Simulation summary

Y6In2CN in #123
functional: SevenNet-0 (machine-learned potential)
volume: 23.4 Å³ per atom

CsRbPtC2 in #156
functional: HISS+SOC
remark: doubtful
hole mass (harmonic mean over directions): 0.460 m_e

nitrous oxide in #62, P = 4 GPa
functional: rev-vdW-DF2
mean electron effective mass: 1.85 electron masses

KAuCdTe2 in #13
functional: DFT-PBEsol
mean electron effective mass: 0.34 electron masses

C6H8Cl6Cu2N4 in #2, ε_biax = -2.4% in the (001) plane
functional: r2SCAN+D3(BJ)
remark: not the ground state
largest spin moment on one atom: 0.580 μB
energy relative to the unstrained cell: 2.087 meV/atom
mean in-plane stress, positive in tension: -1.113 GPa

MgCrF5 in C2/c, spins parallel
functional: r2SCANh
net magnetic moment: 0.43 μB per atom

ZnSiO3 in R32, -1% biaxial strain in the (0001) plane
functional: DFT-PBEsol
strain normal to the (0001) plane: 0.569 %

Zr4NiPdP2 in Pm
functional: DFT-PBEsol
density of states within about 0.2 eV of the Fermi level: 0.725 states/eV per atom